At the transition-state theory on HSE06-D3(BJ)//r²SCAN+rVV10 level, the reaction [CHO2]* + MoO2Cl2 → Cl* + [CHO2]MoO2Cl* at a full inhibitor layer of HCOOH (bound by HCOOH + OH* → CHO2* + H2O; 4.5 per nm²), less one molecule per cell, on amorphous Al2O3 with 7.2 OH per nm² (1.11 nm² cell, gas at 10 Pa) (remark: not checked against measurements; one patch of a glass that a learned potential made; other bonds change too; the product can fall back, so it assumes a further step that takes 1 s; the slab has a lower form; with estimated vibrations) shows a log10(r$_{net}$ / s⁻¹) per site at 250 °C, competing reactions neglected of -9.6, a log10(r$_{net}$ / s⁻¹) per site at 400 °C, competing reactions neglected of -10.5 and a log10(r$_{net}$ / s⁻¹) per site at 550 °C, competing reactions neglected of -11.0. According to transition-state theory on optB88-vdW//r²SCAN+rVV10, the reaction [C5H7O2]* + HfCp2Cl2 → Cl* + [C5H7O2]Hf(C5H5)2Cl* (HfCp2Cl2 = dichlorobis(cyclopentadienyl)hafnium) at a full inhibitor layer of acetylacetone (enol) (bound by Hacac → C5H7O2* + ½ H2; 2.5 per nm²) on bare Ru(0001) surface (1.57 nm² cell, gas at 10 Pa) (remark: not checked against measurements; an unconfirmed saddle; the product can fall back, so it assumes a further step that takes 1 s; with estimated vibrations) has a log10(r$_{net}$ / s⁻¹) per site at 150 °C, competing reactions neglected of -1.5, a log10(r$_{net}$ / s⁻¹) per site at 250 °C, competing reactions neglected of -2.2 and a log10(r$_{net}$ / s⁻¹) per site at 350 °C, competing reactions neglected of -4.1. According to transition-state theory on r²SCAN+rVV10, the reaction Mo(CO)6 → Mo(CO)5* + CO at a full inhibitor layer of benzotriazole (bound by benzotriazole + OH* → C6H4N3* + H2O; 2.1 per nm²), less one molecule per cell, on amorphous SiO2 with 4.1 OH per nm² (1.45 nm² cell, gas at 10 Pa) (remark: not checked against measurements; one patch of a glass that a learned potential made; the reference layer relaxed to a lower form; the slab has a lower form; with estimated vibrations) has a log10(r$_{net}$ / s⁻¹) per site at 150 °C, competing reactions neglected of -9.0, a log10(r$_{net}$ / s⁻¹) per site at 250 °C, competing reactions neglected of -7.3 and a log10(r$_{net}$ / s⁻¹) per site at 350 °C, competing reactions neglected of -6.0. According to transition-state theory on optB88-vdW//r²SCAN+rVV10, the reaction HfCp(NMe2)3 → Hf(C5H5)(NMe2)2* + NMe2* (HfCp(NMe2)3 = (cyclopentadienyl)tris(dimethylamido)hafnium) at a full inhibitor layer of isopropanol (bound by iPrOH → C3H7O* + ½ H2; 4.0 per nm²) on bare W(110) (1.48 nm² cell, gas at 10 Pa) (remark: not checked against measurements; a product has no bond to the surface, and might desorb; the product can fall back, so it assumes a further step that takes 1 s; with estimated vibrations) has a log10(r$_{net}$ / s⁻¹) per site at 150 °C, competing reactions neglected of -34.5, a log10(r$_{net}$ / s⁻¹) per site at 250 °C, competing reactions neglected of -29.5 and a log10(r$_{net}$ / s⁻¹) per site at 350 °C, competing reactions neglected of -27.6. At the transition-state theory on r²SCAN+rVV10 level, the reaction O-[C4H12NSi]* + Hf(NMe2)4 → O-Hf(NMe2)3* + [C4H12NSi]NMe2 (Hf(NMe2)4 = tetrakis(dimethylamido)hafnium) at a full inhibitor layer of bis(dimethylamino)dimethylsilane (bound by SiMe2(NMe2)2 + H* → SiC4H12N* + C2H7N; 2.0 per nm²), less one molecule per cell, on OH/NH-covered β-Si$_3$N$_4$(0001), with 6.0 OH nm⁻² and 6.0 NH nm⁻² (1.50 nm² cell, gas at 10 Pa) (remark: not checked against measurements; a structure isn't fully relaxed; an upper limit; from a constrained structure, not a true saddle; the final products' energy is unknown; the slab has a lower form; the true top may be higher; with estimated vibrations) shows a log10(r$_{net}$ / s⁻¹) per site at 150 °C, competing reactions neglected of -13.6, a log10(r$_{net}$ / s⁻¹) per site at 250 °C, competing reactions neglected of -11.8 and a log10(r$_{net}$ / s⁻¹) per site at 350 °C, competing reactions neglected of -10.6. At the transition-state theory on r²SCAN+rVV10 level, the reaction Mo(PhEt)2 → Mo(PhEt)* + PhEt* (Mo(PhEt)2 = bis(ethylbenzene)molybdenum) at a full inhibitor layer of acetylacetone (enol) (bound by Hacac → C5H7O2* + ½ H2; 3.4 per nm²), less one molecule per cell, on clean TiN(100) (1.78 nm² cell, gas at 10 Pa) (remark: not checked against measurements; from a constrained structure, not a true saddle; its electronic state is in doubt; the final products' energy is unknown; with estimated vibrations) shows a log10(r$_{net}$ / s⁻¹) per site at 150 °C, competing reactions neglected of -57.3, a log10(r$_{net}$ / s⁻¹) per site at 250 °C, competing reactions neglected of -46.7 and a log10(r$_{net}$ / s⁻¹) per site at 350 °C, competing reactions neglected of -39.4. According to transition-state theory on rev-vdW-DF2//r²SCAN+rVV10, the reaction EtI → I* + C2H5* (EtI = iodoethane) on bare Cu(111) surface (0.88 nm² cell, gas at 10 Pa) (remark: this method missed its lab check on sticking probabilities; the product can fall back, so it assumes a further step that takes 1 s) has a log10(r$_{net}$ / s⁻¹) per site at 150 °C, competing reactions neglected of 2.9, a log10(r$_{net}$ / s⁻¹) per site at 250 °C, competing reactions neglected of 0.0, a log10(r$_{net}$ / s⁻¹) per site at 350 °C, competing reactions neglected of -1.9 and a log10(r$_{net}$ / s⁻¹) per site at 450 °C, competing reactions neglected of -3.3. At the transition-state theory on optB88-vdW//r²SCAN+rVV10 level, the reaction Si(nPr)(OMe)3 → Si(nPr)(OMe)2* + OMe* (Si(nPr)(OMe)3 = trimethoxy(propyl)silane) on bare Mo(110) surface (1.12 nm² cell, gas at 10 Pa) (remark: r2SCAN+rVV10 missed its lab check on sticking probabilities; a lower path may exist; the adsorbed molecule has a nearly broken bond) shows a log10(r$_{net}$ / s⁻¹) per site at 150 °C, competing reactions neglected of 4.3, a log10(r$_{net}$ / s⁻¹) per site at 250 °C, competing reactions neglected of 4.3, a log10(r$_{net}$ / s⁻¹) per site at 350 °C, competing reactions neglected of 4.2 and a log10(r$_{net}$ / s⁻¹) per site at 450 °C, competing reactions neglected of 2.8. At the transition-state theory on optB88-vdW//r²SCAN+rVV10 level, the reaction SiMe3(NMe2) → SiMe3* + NMe2* (SiMe3(NMe2) = (dimethylamino)trimethylsilane) on clean (111) face of CoSi$_2$ exposing a Si-Co-Si triple layer (1.10 nm² cell, gas at 10 Pa) (remark: r2SCAN+rVV10 missed its lab check on sticking probabilities; the product can fall back, so it assumes a further step that takes 1 s; with estimated vibrations) shows a log10(r$_{net}$ / s⁻¹) per site at 150 °C, competing reactions neglected of -6.9, a log10(r$_{net}$ / s⁻¹) per site at 250 °C, competing reactions neglected of -8.3, a log10(r$_{net}$ / s⁻¹) per site at 350 °C, competing reactions neglected of -9.2 and a log10(r$_{net}$ / s⁻¹) per site at 450 °C, competing reactions neglected of -9.8. At the transition-state theory on rev-vdW-DF2//r²SCAN+rVV10 level, the reaction [C5H9O2]* + Hf(NMe2)4 → NMe2* + [C5H9O2]Hf(NMe2)3* (Hf(NMe2)4 = tetrakis(dimethylamido)hafnium) at a full inhibitor layer of pivalic acid (bound by tBuCOOH + OH* → C5H9O2* + H2O; 3.3 per nm²) on a-HfO$_2$ with an OH site density of 6.7 sites/nm² (1.19 nm² cell, gas at 10 Pa) (remark: not checked against measurements; a chelated product may be lower; a higher saddle may lie on the way; a product has no bond to the surface, and might desorb; an unconfirmed saddle; one patch of a glass that a learned potential made; the product can fall back, so it assumes a further step that takes 1 s; with estimated vibrations) shows a log10(r$_{net}$ / s⁻¹) per site at 150 °C, competing reactions neglected of -28.7, a log10(r$_{net}$ / s⁻¹) per site at 250 °C, competing reactions neglected of -25.9 and a log10(r$_{net}$ / s⁻¹) per site at 350 °C, competing reactions neglected of -25.0. According to transition-state theory on rev-vdW-DF2//r²SCAN+rVV10, the reaction Ru(EtCp)2 → Ru(EtCp)* + EtCp* (Ru(EtCp)2 = bis(ethylcyclopentadienyl)ruthenium) on wurtzite-structure (B4) CoO(0001) with 5.7 bridging OH per nm², standing in for the native oxide of cobalt (1.40 nm² cell, gas at 10 Pa) (remark: this method missed its lab check on sticking probabilities; a lower path may exist; the product can fall back, so it assumes a further step that takes 1 s; the saddle covers only part of the step; this method nearly closes the oxide's gap; with estimated vibrations) has a log10(r$_{net}$ / s⁻¹) per site at 150 °C, competing reactions neglected of -24.6, a log10(r$_{net}$ / s⁻¹) per site at 250 °C, competing reactions neglected of -22.6, a log10(r$_{net}$ / s⁻¹) per site at 350 °C, competing reactions neglected of -21.3 and a log10(r$_{net}$ / s⁻¹) per site at 450 °C, competing reactions neglected of -20.3. At the transition-state theory on rev-vdW-DF2//r²SCAN+rVV10 level, the reaction O-H* + SiMe2(NMe2)2 → O-SiMe2(NMe2)* + HNMe2 (SiMe2(NMe2)2 = bis(dimethylamino)dimethylsilane) on Cu$_2$O(100) with 5.6×10¹⁴ cm⁻² bridging OH (copper native oxide model) (1.43 nm² cell, gas at 10 Pa) (remark: this method missed its lab check on sticking probabilities) shows a log10(r$_{net}$ / s⁻¹) per site at 150 °C, competing reactions neglected of -4.1, a log10(r$_{net}$ / s⁻¹) per site at 250 °C, competing reactions neglected of -3.9, a log10(r$_{net}$ / s⁻¹) per site at 350 °C, competing reactions neglected of -3.8 and a log10(r$_{net}$ / s⁻¹) per site at 450 °C, competing reactions neglected of -3.6. At the transition-state theory on r²SCAN+rVV10 level, the reaction HfCl4 → HfCl3* + Cl* at a full inhibitor layer of butylphosphonic acid (bound by BuPO3H2 → PC4H10O3* + H*; 3.8 per nm²), less one molecule per cell, on pristine C54-TiSi$_2$(001) (1.57 nm² cell, gas at 10 Pa) (remark: not checked against measurements; an unconfirmed saddle; other bonds change too; the product can fall back, so it assumes a further step that takes 1 s; the slab has a lower form; with estimated vibrations) shows a log10(r$_{net}$ / s⁻¹) per site at 150 °C, competing reactions neglected of -3.9, a log10(r$_{net}$ / s⁻¹) per site at 250 °C, competing reactions neglected of -3.1 and a log10(r$_{net}$ / s⁻¹) per site at 350 °C, competing reactions neglected of -2.7. At the transition-state theory on HSE06-D3(BJ)//r²SCAN+rVV10 level, the reaction [C4H9S]* + Ru(tmm)(CO)3 → [C4H9S]Ru(tmm)(CO)2* + CO (Ru(tmm)(CO)3 = tricarbonyl(trimethylenemethane)ruthenium) at a full inhibitor layer of butanethiol (bound by BuSH + OH* → C4H9S* + H2O; 3.0 per nm²) on m-ZrO$_2$($\bar{1}$11) hydroxylated with 4.5 bridging OH nm⁻² (1.33 nm² cell, gas at 10 Pa) (remark: not checked against measurements; an unconfirmed saddle; with estimated vibrations) shows a log10(r$_{net}$ / s⁻¹) per site at 150 °C, competing reactions neglected of -13.0, a log10(r$_{net}$ / s⁻¹) per site at 250 °C, competing reactions neglected of -10.6 and a log10(r$_{net}$ / s⁻¹) per site at 350 °C, competing reactions neglected of -9.0. At the transition-state theory on HSE06-D3(BJ)//r²SCAN+rVV10 level, the reaction O-[C3H9Si]* + MoO2Cl2 → O-MoOCl2(O[C3H9Si])* at a full inhibitor layer of (dimethylamino)trimethylsilane (bound by SiMe3(NMe2) + H* → SiC3H9* + C2H7N; 2.5 per nm²), less one molecule per cell, on amorphous Si$_2$N$_2$O surface terminated with 1.7 NH$_2$, 3.4 OH and 3.4 NH groups per nm² (1.18 nm² cell, gas at 10 Pa) (remark: not checked against measurements; an unconfirmed saddle; its edge-sharing tetrahedra may be unusually reactive; one patch of a glass that a learned potential made; the product can fall back, so it assumes a further step that takes 1 s; the slab has a lower form; with estimated vibrations) shows a log10(r$_{net}$ / s⁻¹) per site at 250 °C, competing reactions neglected of -12.4, a log10(r$_{net}$ / s⁻¹) per site at 400 °C, competing reactions neglected of -11.8 and a log10(r$_{net}$ / s⁻¹) per site at 550 °C, competing reactions neglected of -12.3.